Calculated properties

compound; symmetry; system; method; result
NbP2Se7; Cccm, no. 66; spin polarisation off; r2SCAN+rVV10; heat of formation -0.33 eV atom⁻¹
ZrCoPd2; P3m1, no. 156; -; r2SCAN meta-GGA; volume per atom 15.1 Å3/atom
KCuFeO2F2; P4/nmm, no. 129; -; r2SCAN+U; calculated energy gap 0.72 eV
Cu2Ta2Se5; P2_1, no. 4; -; r2SCAN+rVV10; "D_calc 7.48 g/cm^3; energy relative to competing phases 36 meV per atom; cohesive energy per atom 4.96 eV atom⁻¹; density of states at the Fermi energy 0.20 per eV per atom"
Cs5InTe4; I-42m, no. 121; -; r2SCAN+rVV10; volume per atom 77.1 Å3/atom
Rb4Ba6Ni5Ir5O30; R-3m, no. 166; (0001) surface plane; r2SCAN meta-GGA; γ_surf 0.82 J m⁻²
MnRhO2(SeO3); Pmma; -; r2SCAN+U+rVV10; "D_calc 5.02 g/cm^3; energy relative to competing phases 226 meV per atom; density of states at the Fermi energy 0.20 per eV per atom"
Sn5Si; P63/mcm; -; r2SCAN meta-GGA; heat of formation 0.06 eV atom⁻¹
In2SiTe5; P222_1, no. 17; -; r2SCAN+rVV10; calculated min. direct gap 1.00 eV
YNiO3 (yttrium nickelate); P1, no. 1; -; r2SCAN meta-GGA; volume per atom 12.1 Å3/atom
BaTaCu2As3; Pnma, no. 62; -; r2SCAN meta-GGA; total magnetic moment per atom 0.00 μ_B/atom
Ba2FeCrO5; P63/mmc; -; r2SCAN+U; volume per atom 15.4 Å3/atom
Mg3Al3N5; R3m, no. 160; -; derived from DFT (r2SCAN); r2SCAN mean-field band gap underlying one-shot GW 2.13 eV
TlVF3; P6_3/mmc, no. 194; -; r2SCAN meta-GGA; heat of formation -2.55 eV atom⁻¹
VRh3Bi12; R-3, no. 148; -; r2SCAN+rVV10; heat of formation -0.07 eV atom⁻¹
Zn4HfN4; P1; -; r2SCAN meta-GGA; heat of formation -0.45 eV atom⁻¹